DFT results

Task: estimate the r2SCAN meta-GGA result for MgSr₂PoO₆ (P2₁/c).
Answer: density 6.28 g/cc, energy relative to competing phases -36 meV atom⁻¹ and E_coh 4.75 eV per atom

Task: estimate the r2SCAN+rVV10 result for PNH₃Cl₃ (P2₁/m).
Answer: density 2.06 g/cc, energy relative to competing phases 94 meV atom⁻¹ and E_coh 3.07 eV per atom

Q: What does r2SCAN meta-GGA give for ordered Rb₀.₆Na₀.₄H (Immm)?
A: The density is 2.54 g/cc, the energy relative to competing phases is 26 meV atom⁻¹ and the E_coh is 1.85 eV per atom.

Task: estimate the r2SCAN+U result for NiBaSi₂O₆ (I4/mmm).
Answer: density 4.25 g/cc and energy relative to competing phases 76 meV atom⁻¹

Task: estimate the r2SCAN meta-GGA result for CoNi2In3 (Cmmm).
Answer: density 8.27 g/cc, energy relative to competing phases 88 meV atom⁻¹, E_coh 3.64 eV per atom and density of states at the Fermi energy 0.63 per eV per atom

Task: estimate the r2SCAN meta-GGA result for AlZnPS (R3).
Answer: density 2.84 g/cc, energy relative to competing phases 144 meV atom⁻¹ and E_coh 3.57 eV per atom

Experiment gives MgPdF6 (LiSbF6 type, R-3) a density of 4.21 g/cm³ (X-ray).
Task: estimate the r2SCAN+rVV10 result for MgPdF6 (P21/c).
Answer: density 4.09 g/cc, energy relative to competing phases 52 meV atom⁻¹ and E_coh 3.78 eV per atom

Q: What does r2SCAN meta-GGA give for CdKSb (P4/nmm)?
A: The density is 4.70 g/cc, the energy relative to competing phases is -78 meV atom⁻¹ and the E_coh is 2.02 eV per atom.

Task: estimate the r2SCAN+rVV10 result for Tl₄SBr₂ (P4mm).
Answer: density 7.70 g/cc, energy relative to competing phases 121 meV atom⁻¹ and E_coh 2.82 eV per atom

Task: estimate the r2SCAN+rVV10 result for AlMgSbSe (Pmn2₁).
Answer: density 3.77 g/cc, energy relative to competing phases 69 meV atom⁻¹ and E_coh 3.55 eV per atom

Q: What does r2SCAN meta-GGA give for Y2Pt3Zn (R-3m)?
A: The density is 12.47 g/cc, the energy relative to competing phases is 63 meV atom⁻¹, the E_coh is 5.55 eV per atom and the density of states at the Fermi energy is 0.44 per eV per atom.

In the lab, GeS2 (phase not stated) shows a density of 3.01 g/cm³ and a cohesive energy of 3.63 eV per atom (heats of formation).
Task: estimate the DFT (PBE) result for germanium disulphide (GeS₂) (Pmc2₁).
Answer: density 2.64 g/cc, energy relative to competing phases 52 meV atom⁻¹ and E_coh 3.57 eV per atom